{"formula": "ordered Hf0.5Zr0.5O2", "sg": "Pc, no. 7", "case": "Ti-for-Hf substitution complexed with a F-for-O substitution (TiHf–FO), polar orthorhombic phase, Hf and Zr in alternate (001) planes, charge -1, spin 1, on the O site with 2 Hf and 1 Zr at a mean 2.11 Å, about C1 symmetry, nucleus: Hf with 7 O at 2.06 to 2.22 Å, 3.38 Å from the atom with the most spin", "xc": "PBEsol on HSE06 geometries", "remark": "hardly checked against measurements for such a metal; the isotropic part lacks core polarization", "isotropic hyperfine coupling constant of ¹⁷⁷Hf [MHz]": 8.02, "axial part (A∥ − A_iso)/2 of the ¹⁷⁷Hf hyperfine tensor [MHz]": -0.26}
{"formula": "polar orthorhombic HfO2", "sg": "Pca21, no. 29", "case": "Y-for-Hf substitution complexed with an Y-for-Hf substitution (YHf–YHf), charge -1, spin 1/2, about C1 symmetry, nucleus: Hf with 7 O at 2.05 to 2.21 Å, 2.15 Å from the atom with the most spin", "xc": "DD-PBE0 on HSE06 geometries", "remark": "this charge is never the stable one; the electron may be partly the host's own; the isotropic part lacks core polarization", "isotropic hyperfine coupling constant of ¹⁷⁷Hf [MHz]": -20.0, "axial part (A∥ − A_iso)/2 of the ¹⁷⁷Hf hyperfine tensor [MHz]": 0.65}
{"formula": "wurtzite AlN", "sg": "P63mc", "case": "Hf on Al's site next to Sc on Al's site, charge 0, spin 1/2, about C1 symmetry, nucleus: Hf with 4 N at 2.02 to 2.09 Å, part of the defect, 3.02 Å from the atom with the most spin", "xc": "PBEsol on HSE06 geometries", "remark": "hardly checked against measurements for such a metal; the isotropic part lacks core polarization", "isotropic hyperfine coupling constant of ¹⁷⁷Hf [MHz]": 71.4, "axial part (A∥ − A_iso)/2 of the ¹⁷⁷Hf hyperfine tensor [MHz]": 23.0}
{"formula": "zircon-type HfSiO4", "case": "Y-for-Hf substitution complexed with a F-for-O substitution (YHf–FO), charge -1, spin 1/2, about Cs symmetry, nucleus: Hf with 7 O at 2.10 to 2.23 Å and 1 F at 2.34 Å, 3.3 Å from the atom with the most spin", "xc": "DD-PBE0 on HSE06 geometries", "remark": "this charge is never the stable one; the isotropic part lacks core polarization", "isotropic hyperfine coupling constant of ¹⁷⁷Hf [MHz]": 14.3, "axial part (A∥ − A_iso)/2 of the ¹⁷⁷Hf hyperfine tensor [MHz]": 1.20}
{"formula": "α-quartz SiO2", "sg": "P3221", "case": "C on Si's site next to Hf on Si's site, charge +1, spin 1/2, about C1 symmetry, nucleus: Hf with 4 O at 1.89 to 2.04 Å, part of the defect, 2.94 Å from the atom with the most spin", "xc": "HSE06", "remark": "the isotropic part lacks core polarization", "isotropic hyperfine coupling constant of ¹⁷⁷Hf [MHz]": -1.01, "axial part (A∥ − A_iso)/2 of the ¹⁷⁷Hf hyperfine tensor [MHz]": -0.09}